[SOGGA11] WMoNiAl (F-43m): enthalpy of formation = -0.06 eV per atom
[rev-vdW-DF2] IrAg2CuAl4 (P3m1) (remark: doubtful: it includes the strain energy of another functional's geometry): enthalpy of formation = -0.26 eV per atom
[r2SCAN] Sr2LaNbO6 (I4/m): enthalpy of formation = -3.25 eV per atom
[PBEsol] vacancy-ordered double perovskite Cs2PbCl6 (Fm-3m): enthalpy of formation = -1.40 eV per atom
[PBEsol] CdRu2Al3 (P4/mmm): enthalpy of formation = -0.45 eV per atom
[r2SCAN+rVV10] NbBiO5 (P4/n): enthalpy of formation = -1.74 eV per atom
[r2SCAN+D3(BJ)-ATM] BaSrMg2Zn4Ge4 (C2/m) (remark: doubtful: it includes the strain energy of another functional's geometry): enthalpy of formation = -0.39 eV per atom
[MACE-MPA-0 (machine-learned potential)] Ti4WCu3 (P4/mmm): enthalpy of formation = -0.06 eV per atom